DFT results

r2SCAN run on LuBi2O4I (#123) finished: shear modulus = 42.9 GPa, E-modulus = 108 GPa, Poisson ratio = 0.26, D_calc = 8.95 g/cm³, bulk modulus of elasticity = 68.3 GPa, universal anisotropy index A^U = 1.3
r2SCAN run on BaMgSi (#129) finished: shear modulus = 25.5 GPa, E-modulus = 62.0 GPa, Poisson ratio = 0.21, D_calc = 3.70 g/cm³, bulk modulus of elasticity = 35.9 GPa, universal anisotropy index A^U = 0.57 [experiment: density 3.76 g/cm³ (anti-PbFCl type, from cell volume, X-ray)]
r2SCAN run on Sr2TaN3 (C2/c) finished: shear modulus = 41.0 GPa, E-modulus = 104 GPa, Poisson ratio = 0.27, D_calc = 6.20 g/cm³, bulk modulus of elasticity = 74.7 GPa, universal anisotropy index A^U = 0.41
r2SCAN+rVV10 run on C8H8AgF3N4O3S (#2) finished: shear modulus = 7.4 GPa, E-modulus = 19.4 GPa, Poisson ratio = 0.31, D_calc = 2.36 g/cm³, bulk modulus of elasticity = 15.6 GPa, universal anisotropy index A^U = 2.8
r2SCAN run on Pd4Cu5Ge (#2) finished: shear modulus = 54.3 GPa, E-modulus = 147 GPa, Poisson ratio = 0.36, D_calc = 10.3 g/cm³, bulk modulus of elasticity = 169 GPa, universal anisotropy index A^U = 1.5
r2SCAN run on HfNbGeC (P-3m1) finished: shear modulus = 107 GPa, E-modulus = 268 GPa, Poisson ratio = 0.26, D_calc = 9.80 g/cm³, bulk modulus of elasticity = 183 GPa, universal anisotropy index A^U = 0.34
r2SCAN run on Mg2GeSiN4 (#31) finished: shear modulus = 92.7 GPa, E-modulus = 236 GPa, Poisson ratio = 0.27, D_calc = 3.83 g/cm³, bulk modulus of elasticity = 174 GPa, universal anisotropy index A^U = 0.61
r2SCAN run on LaAu2Si2 (I4/mmm) finished: shear modulus = 55.1 GPa, E-modulus = 143 GPa, Poisson ratio = 0.30, D_calc = 9.98 g/cm³, bulk modulus of elasticity = 116 GPa, universal anisotropy index A^U = 0.47